2-atom platinum nucleus on the clean distorted cubic TaN(100) surface, lowest form found, unreacted with the surface | r2SCAN+rVV10 (remark: this method missed its lab check; rests on an intact structure that is metastable against reacting with the surface; the program warned about an electronic state; the slab's magnetism may be an artefact; a soft, vacancy-free slab, unlike the real crystal) | Eb/n relative to isolated adatoms (positive = attractive): 0.29 eV | energy required to detach a single atom from the cluster onto the bare surface as an isolated adatom: 0.57 eV
clean Si(001)-(2×1) with one Ga atom in the nearest equivalent top-layer site not bonded to the reaction site, reaction SiH4(g) → SiH3* + H* (dissociative adsorption) at the two atoms of one dimer (bare Si and bare Si), 2.36 nm² cell | HSE06-D3(BJ)//r2SCAN+rVV10 (remark: not checked against measurements) | E_ads of the unreacted molecule (negative = bound): -0.57 eV | reaction energy relative to the separated reactants: -2.35 eV
polar orthorhombic (Pca21) Hf₀.₅Zr₀.₅O₂ with Te on 6.25% of the cation sites, stress-free, one quasi-random Hf15Zr15Te2O64 cell, uniform polarization reversal with the polar and spacer layers swapping roles | r2SCAN+rVV10 (remark: not checked against measurements; another path to the same state is lower) | ΔEsw (switching barrier): 101.6 meV per formula unit
ZrF₄(1̄11) in the β phase, top Zr atom (originally bonded to 6 F) carrying 4 hfac (the surface has 4 F fewer), 1.80 nm² cell | r2SCAN+rVV10 (remark: crowded by its periodic images) | Bader atomic charge of Zr: 2.77 e | total net charge on the ligands (Bader): -2.78 e | outward displacement of the Zr atom: 3.92 Å | Nb(Zr–surface), remaining: 0.0
silanol-terminated SiO₂ (α-cristobalite, (101) face) with 4.9 single ≡Si–OH sites per nm², O atom (in Cl2HHfO2; bonded to O and Hf; accepting an H bond from O) of the adsorbed product of the step O-HfCl3* + H2O2 → O-HfCl2(OOH)* + HCl (earlier: HfCl4 binds at O-H and loses Cl as HCl), coverage 0.61 per nm² | PBEsol ΔSCF on r2SCAN+rVV10 geometries (remark: not checked against measurements; the product may have lower forms; less sure, as electrons probably drifted into a level that the hole pulls down) | ΔBE(O 1s) vs. O bonded to H and O in H₂O₂(g): -1.72 eV
[Si(C₂O₄)(OH)₄]²⁻ dianion in the aqueous phase, octahedral, singlet, ligand bound by 2 carboxyl O; ligand, in any protonation state: oxalate | B3LYP-D4/C-PCM with no outer waters | highest harmonic frequency: 3834 cm⁻¹
an α-In2Se3-type monolayer of In2Se3, at +1% biaxial strain, in a form with sixfold metals and the middle anion centred (AbCaB), on the polar form's lattice | HSE06 on r2SCAN+rVV10 geometries (remark: not checked against measurements) | energy measured from that of the polar configuration: 242.04 meV per 5-atom cell
amorphous HfO₂ with 6.7×10¹⁴ OH/cm², (cyclopentadienyl)tris(dimethylamido)hafnium adsorbed on a full inhibitor layer of methanesulfonic acid (bound by MeSO3H + OH* → CH3SO3* + H2O; 4.2 per nm²), less one molecule per cell,, 1.19 nm² cell | ωB97M-V//r2SCAN+rVV10 (remark: not checked against measurements; one patch of a glass that a learned potential made; the reference layer relaxed to a lower form) | molecular adsorption energy, E(surface + molecule) − E(surface) − E(molecule): -1.04 eV